ordered Hg0.5Zn0.5Se (I-42d) by WC -> bulk modulus K 57 GPa
MgScIr4Ga2 (P4/mmm) by HSE03 -> bulk modulus K 212 GPa
LaNi4Ge2 (I4/mcm) by MACE-MPA-0 (machine-learned potential) -> bulk modulus K 125 GPa
ordered Cd0.8Zn0.2Se0.4Te0.6 (R3m) by Stillinger-Weber (force field) -> bulk modulus K 49 GPa